| Crystal | Space group | Functional | Result |
|---|---|---|---|
| TaMoCo | Ima2 | DFT (r2SCAN) | electronic density of states N(EF) with SO coupling 0.99 per eV per atom |
| Cu2AgAu4 | Pbam | DFT (r2SCAN) | electronic density of states N(EF) with SO coupling 0.31 per eV per atom |
| Mg3Rh2Au | P4/mmm | DFT (r2SCAN) | electronic density of states N(EF) with SO coupling 0.30 per eV per atom |
| Pt6CuZn10 | P-31m | DFT (r2SCAN) | electronic density of states N(EF) with SO coupling 0.29 per eV per atom; cohesive energy with SOC 3.31 eV per atom |
| CaCoIrAs2 | I-4m2 | DFT (r2SCAN) | electronic density of states N(EF) with SO coupling 0.39 per eV per atom |
| HfNbAu6 | C2/m | DFT (r2SCAN) | electronic density of states N(EF) with SO coupling 0.52 per eV per atom |
| MgMnAu4Al2 | R-3m | DFT (r2SCAN) | electronic density of states N(EF) with SO coupling 0.26 per eV per atom |
| Ni4PtAl5 | P4/mmm | DFT (r2SCAN) | electronic density of states N(EF) with SO coupling 0.40 per eV per atom; cohesive energy with SOC 4.86 eV per atom |
| Sc2Re3Al | P63/mmc | DFT (r2SCAN) | electronic density of states N(EF) with SO coupling 0.63 per eV per atom |
| YSc2Pt | Cmcm | DFT (r2SCAN) | electronic density of states N(EF) with SO coupling 1.30 per eV per atom; cohesive energy with SOC 5.06 eV per atom |
| Sr3PdPt8 | R-3m | DFT (r2SCAN) | electronic density of states N(EF) with SO coupling 0.61 per eV per atom |
| Ta2PtS7 | C2/m | r²SCAN+rVV10 | electronic density of states N(EF) with SO coupling 0.09 per eV per atom; cohesive energy with SOC 5.13 eV per atom |
| Mg2Pd8Sb | C2/m | DFT (r2SCAN) | electronic density of states N(EF) with SO coupling 0.37 per eV per atom |
| FeCoSn4 | I422 | DFT (r2SCAN) | electronic density of states N(EF) with SO coupling 0.43 per eV per atom |
| TaV4Mn5 | P4/mmm | DFT (r2SCAN) | electronic density of states N(EF) with SO coupling 0.52 per eV per atom; cohesive energy with SOC 4.40 eV per atom |
| MgSnP | C2/m | r²SCAN+rVV10 | electronic density of states N(EF) with SO coupling 0.00 per eV per atom |
| Sc2RuSn | P4/mmm | DFT (r2SCAN) | electronic density of states N(EF) with SO coupling 0.28 per eV per atom |
| V5Ru4Pt | P4/mmm | DFT (r2SCAN) | electronic density of states N(EF) with SO coupling 0.86 per eV per atom; cohesive energy with SOC 5.59 eV per atom |
| ScPt2Sn2 | P2_1/m | DFT (r2SCAN) | electronic density of states N(EF) with SO coupling 0.37 per eV per atom |
| BaCaMgSn2 | I-4m2 | DFT (r2SCAN) | electronic density of states N(EF) with SO coupling 0.21 per eV per atom |
| Mg2ZrAu3 | P4/mmm | DFT (r2SCAN) | electronic density of states N(EF) with SO coupling 0.43 per eV per atom |
| Ti2MnPt | Fm-3m | DFT (r2SCAN) | electronic density of states N(EF) with SO coupling 0.95 per eV per atom; cohesive energy with SOC 4.96 eV per atom |
| Ta3GeB | Cmcm | DFT (r2SCAN) | electronic density of states N(EF) with SO coupling 0.19 per eV per atom |
| Sr3Au4 | Immm | DFT (r2SCAN) | electronic density of states N(EF) with SO coupling 0.44 per eV per atom |
| TiPt3Zn2 | P-3m1 | DFT (r2SCAN) | electronic density of states N(EF) with SO coupling 0.55 per eV per atom; cohesive energy with SOC 4.54 eV per atom |
| TaNb4Mn5 | P4/mmm | DFT (r2SCAN) | electronic density of states N(EF) with SO coupling 0.29 per eV per atom; cohesive energy with SOC 4.92 eV per atom |
| CaLa3Au4 | I4/mmm | DFT (r2SCAN) | electronic density of states N(EF) with SO coupling 0.67 per eV per atom |
| HfCrRh14 | P4/mmm | DFT (r2SCAN) | electronic density of states N(EF) with SO coupling 1.07 per eV per atom; cohesive energy with SOC 5.40 eV per atom |
| Sc3Pt4Al | P4/mmm | DFT (r2SCAN) | electronic density of states N(EF) with SO coupling 0.44 per eV per atom; cohesive energy with SOC 5.73 eV per atom |
| La4AuAl3 | P4/mmm | DFT (r2SCAN) | electronic density of states N(EF) with SO coupling 0.74 per eV per atom |
| MgHf3Pd12 | P4/mmm | DFT (r2SCAN) | electronic density of states N(EF) with SO coupling 0.30 per eV per atom |
| Cu3Pt4O12 | Im-3 | DFT (r2SCAN) | electronic density of states N(EF) with SO coupling 0.32 per eV per atom; cohesive energy with SOC 4.09 eV per atom |